Simulation summary

According to DFT-PBE, ordered Au₂Sb₀.₅As₀.₅ in P4mm, No. 99 (in the Cu₄SbAs lattice) has a mean density of states in a window of roughly ±0.2 eV centred on EF of 0.311 states/eV per atom.
According to DFT-PBEsol, K1 S2 Ti1 in R3̄m, No. 166 ((112̄0) in-plane biaxial strain of +1.5%) has a mean density of states in a window of roughly ±0.2 eV centred on EF of 0.463 states/eV per atom, an average electron speed at the Fermi level of 1.935 10⁵ m/s, a spin polarization near EF of 58.06 % and a maximum local spin moment of 0.829 μB.
At the DFT-PBEsol level, Al1 C1 Ga1 O1 in P3m1, No. 156 (under 20 GPa pressure) (remark: doubtful: the average over energy may be far from the value at the Fermi level itself, and can even change the other way) shows a mean density of states in a window of roughly ±0.2 eV centred on EF of 0.100 states/eV per atom.
According to WC, Pd4AuAgSn4 in Pm has a mean density of states in a window of roughly ±0.2 eV centred on EF of 0.338 states/eV per atom.
According to TPSS, PtPdSi in P3m1 has a mean density of states in a window of roughly ±0.2 eV centred on EF of 0.280 states/eV per atom.
According to PBE+D3(BJ), Cl2 Cu2 P2 Sn1 in Fmm2, No. 42 (+2.4% [001] uniaxial strain, lateral dimensions fixed) has a mean density of states in a window of roughly ±0.2 eV centred on EF of 0.332 states/eV per atom, a strain energy of 1.202 meV per atom and a stress along the uniaxial loading direction (positive for tension) of 0.961 GPa.
At the DFT (LDA) level, NiAs-type molybdenum mononitride (uniaxial strain ∥ [11̄00]: +1.5%) shows a mean density of states in a window of roughly ±0.2 eV centred on EF of 0.475 states/eV per atom and an average electron speed at the Fermi level of 6.832 10⁵ m/s.
At the DFT (r2SCAN) level, HfTi3Si2Ge2 in Pm shows a mean density of states in a window of roughly ±0.2 eV centred on EF of 0.260 states/eV per atom.
According to DFT-PBE, a 2D sheet of Hf1 Se4 Sn1 has a mean density of states in a window of roughly ±0.2 eV centred on EF of 0.195 states/eV per atom.
According to DFT (LDA), Al1 Mo2 N4 W1 in Cm, No. 8 (under biaxial strain of +2.25% in the (001) plane, other dimensions fixed) has a mean density of states in a window of roughly ±0.2 eV centred on EF of 0.391 states/eV per atom.
According to DFT-PBE, Ni2 O5 Sr2 in P4/mmm, No. 123 has a mean density of states in a window of roughly ±0.2 eV centred on EF of 0.941 states/eV per atom, a spin polarization near EF of -88.74 % and a maximum local spin moment of 1.107 μB.
At the DFT-PBEsol level, Hf2 Si6 Ti1 in C222, No. 21 (in the TiTa₂Si₆ lattice) shows a mean density of states in a window of roughly ±0.2 eV centred on EF of 0.364 states/eV per atom.
According to DFT-PBEsol, PtCu2Al3 in P4/mmm (+1.12% shear strain between [001] and [100]) has a mean density of states in a window of roughly ±0.2 eV centred on EF of 0.264 states/eV per atom, a strain energy of 0.469 meV per atom and a shear stress σs of 1.026 GPa.
According to rev-vdW-DF2, C3 Ge2 Pb5 in P3m1, No. 156 (under 1.5 GPa pressure) has a mean density of states in a window of roughly ±0.2 eV centred on EF of 0.293 states/eV per atom.
According to optB86b-vdW, TaSi4C3Ge2 in P3m1 has a mean density of states in a window of roughly ±0.2 eV centred on EF of 0.300 states/eV per atom.
At the DFT-PBEsol level, VBGe2 in R3m shows a mean density of states in a window of roughly ±0.2 eV centred on EF of 0.426 states/eV per atom and an average electron speed at the Fermi level of 5.129 10⁵ m/s.
According to WC, Si4 Ta1 Ti3 in Pmmm, No. 47 has a mean density of states in a window of roughly ±0.2 eV centred on EF of 0.558 states/eV per atom.
At the DFT (LDA) level, Mo1 Pt1 S3 Se1 in Pm, No. 6 shows a mean density of states in a window of roughly ±0.2 eV centred on EF of 0.303 states/eV per atom and a maximum local spin moment of 0.000 μB.
According to WC, hcp lanthanum metal in P6₃/mmc, No. 194 has a mean density of states in a window of roughly ±0.2 eV centred on EF of 1.834 states/eV per atom and an average electron speed at the Fermi level of 3.668 10⁵ m/s.
At the optB86b-vdW level, ZrTi2N3 in P-3m1 shows a mean density of states in a window of roughly ±0.2 eV centred on EF of 0.360 states/eV per atom.
At the PBEsol+D3(BJ) level, B2 In1 N2 Sb1 in P3m1, No. 156 (under 1.5 GPa pressure) shows a mean density of states in a window of roughly ±0.2 eV centred on EF of 0.128 states/eV per atom.
At the DFT (LDA) level, Hf1 Mo1 Se3 Te1 in P3m1, No. 156 shows a mean density of states in a window of roughly ±0.2 eV centred on EF of 0.412 states/eV per atom.
At the DFT-PBEsol level, a 2D sheet of Ge1 In4 Sn1 Te8 shows a mean density of states in a window of roughly ±0.2 eV centred on EF of 0.265 states/eV per atom.
According to DFT-PBE, V2GaN in P63/mmc has a mean density of states in a window of roughly ±0.2 eV centred on EF of 0.779 states/eV per atom.
At the DFT-PBE level, Cd1 Se2 Sn1 in P4/mmm, No. 123 (in the SnGeSe₂ lattice) shows a mean density of states in a window of roughly ±0.2 eV centred on EF of 0.196 states/eV per atom and an average electron speed at the Fermi level of 7.076 10⁵ m/s.
According to RPBE+D3, Ag1 Au4 Ga1 La2 in R3̄m, No. 166 has a mean density of states in a window of roughly ±0.2 eV centred on EF of 0.510 states/eV per atom.
At the PBE+D3(BJ) level, copper monoxide (CuO) in P4₂/mmc, No. 131 (under 4 GPa pressure) shows a mean density of states in a window of roughly ±0.2 eV centred on EF of 0.553 states/eV per atom and an average electron speed at the Fermi level of 3.001 10⁵ m/s.
According to DFT (LDA), Ba1 Zn2 in Imma, No. 74 ((001) in-plane biaxial strain of -3%) has a mean density of states in a window of roughly ±0.2 eV centred on EF of 0.648 states/eV per atom.
According to DFT-PBEsol, hexagonal dinickel silicide (remark: doubtful: the average over energy may be far from the value at the Fermi level itself, and can even change the other way) has a mean density of states in a window of roughly ±0.2 eV centred on EF of 0.554 states/eV per atom.
According to vdW-DF-cx, Bi2 Fe1 O6 Ru1 in R3, No. 146 has a mean density of states in a window of roughly ±0.2 eV centred on EF of 0.637 states/eV per atom, a spin polarization near EF of -11.41 % and a maximum local spin moment of 3.701 μB.
At the DFT-PBEsol level, Ge3 Ni2 Pt2 Si1 in Pm, No. 6 ((001) in-plane biaxial strain of +1%) shows a mean density of states in a window of roughly ±0.2 eV centred on EF of 0.331 states/eV per atom, a strain energy of 1.931 meV per atom and a mean in-plane stress σ∥ (positive = tensile) of 2.229 GPa.
At the DFT-PBE level, Pt4SiGe3 in Pm shows a mean density of states in a window of roughly ±0.2 eV centred on EF of 0.240 states/eV per atom.